WAl2CN2 (P3m1, no. 156) by r²SCAN => reflectivity difference ΔR between polarisations at λ = 555 nm 16 points